First-principles data

PBEsol predicts that a (001) thin film of Sn2AgLi2 (~10 Å thick, indexed on the ordered crystal's axes, outermost Li replaced by Na) has a mean distance to the nearest neighbour of 2.794 Å, a height between the outermost atoms of 9.254 Å and a distance from a replaced site to the nearest atom of the rest of the film of 3.133 Å.
PBE predicts that orthorhombic TiHfGe2Si2 (110) (space group F222, #22) (4.4 Å thick film) has a density of states within about 0.2 eV of the Fermi level of 0.581 states/eV per atom.
PBEsol gives tetragonal SnPr2Ge2 (space group P4/mbm, #127) a density of 7.636 g/cm³, a mean distance to the nearest neighbour of 2.804 Å, a lattice constant a of 7.394 Å, a lattice constant c of 4.342 Å and a mean distance from Sn to its 4 nearest neighbours of 2.945 Å.
PBE+D3 gives the neutral V(Cd) defect (site 1 of 2) in monoclinic ZnCdMgO3 (space group Cm, #8) (calculated in a cell of 36 atoms) a net spin moment of the cell of 2 μB and a largest spin moment on one atom of 0.411 μB.
r2SCAN gives the neutral V(O) defect (site 2 of 2) in rhombohedral AlInSc2O6 (space group R3, #146) (calculated in a cell of 40 atoms) a computed widest gap near the Fermi level of 2.190 eV and a computed gap between filled and empty levels of 2.133 eV.
PBE gives trigonal Sn2CuPt (space group P-3m1, #164) a computed band gap of 0.00 eV.
MACE-MPA-0 (machine-learned potential) predicts that monoclinic RuHfTi4C2N4 (space group C2, #5) has a bulk modulus of 228 GPa.
PET-OMat-S (machine-learned potential) predicts that NaCl-type yttrium bismuthide (001) (15.6 Å thick film) has a surface energy of 0.47 J/m2.
PBE+D4 predicts that rhombohedral Na2ClBr (space group R-3m, #166) has a computed band gap of 4.53 eV.
PBEsol+D3(BJ) predicts that monoclinic BaSeS (010) (space group Cc, #9) (9.8 Å thick film) has an electron affinity of 3.16 eV.
PBE+D3 gives an atomically thin sheet of matlockite-type calcium hydride bromide (layer count 1) an ionization energy of 6.86 eV.
r2SCAN predicts that a neutral C vacancy in HfWCN (space group P3m1) (36-atom cell) has a mean outward shift of the defect site's first shell of neighbours of 0.029 Å and a largest shift of a host atom of 0.039 Å.
LDA predicts that orthorhombic MoW (010) (space group Cmmm, #65) (6.7 Å thick film) has a density of states within about 0.2 eV of the Fermi level of 0.825 states/eV per atom.
HSE06 predicts that trigonal SnSi2Ge3 (11-20) (space group P3m1, #156) (film thickness: 6.0 Å, termination: H) has an electron affinity of 2.97 eV.
PBEsol predicts that D019 InTi3 (0001) (7.1 Å thick film) has a mean distance to the nearest neighbour of 2.849 Å, a distance between the film's outermost nuclei of 5.033 Å and a shortest distance between two atoms of 2.831 Å.
PBEsol predicts that the neutral Zr(i) defect in orthorhombic ZrHf3O8 (space group Amm2, #38) (24-atom cell, μ_i = μ_i(pure element)) (remark: doubtful: it includes the strain energy of another functional's geometry) has a formation energy of 2.85 eV.
PBE gives the neutral Bi(Se) defect in a sheet of Bi2Te2Se (calculated in a cell of 35 atoms) a height between the outermost atoms of 7.378 Å, a mean outward shift of the defect site's first shell of neighbours of 0.092 Å and a largest shift of a host atom of 0.151 Å.
r2SCAN predicts that Ti2CN (space group R-3m) (remark: doubtful: it includes the strain energy of another functional's geometry) has a formation energy of -1.51 eV/atom.
RPBE predicts that the O(N) defect (next to 2 Sc and 4 Zr) in cubic ScZr3N4 (space group Pm-3m, #221) (sublattice concentration 1/16) (remark: doubtful: it includes the strain energy of another functional's geometry) has a substitution energy of -1.39 eV.
PBEsol predicts that the neutral V(Se) defect (next to 1 Hf and 2 Zr) in a sheet of TaZrHfSe6 (calculated in a cell of 27 atoms) has a work function of 5.01 eV.
PET-MAD-S 1.6 (machine-learned potential) predicts that a neutral Se-on-S antisite (site 2 of 2) in NbSSe (space group Pm) (36-atom cell, from the pure elements) (remark: doubtful: it includes the strain energy of another functional's geometry) has a formation energy of 0.43 eV.
SevenNet-l3i5 (machine-learned potential) predicts that rhombohedral BiNbLi2O6 (space group R-3, #148) has a bulk modulus of 121 GPa.
PBEsol predicts that a sheet of BaFI has a lattice constant a of 4.449 Å, a mean distance to the nearest neighbour of 2.935 Å and a height between the outermost atoms of 6.031 Å.
PBEsol gives hexagonal MoHfN2 (11-20) (space group P-6m2, #187) (6.0 Å thick film) a mean distance to the nearest neighbour of 2.063 Å, a distance between the film's outermost nuclei of 4.513 Å and a shortest distance between two atoms of 1.996 Å.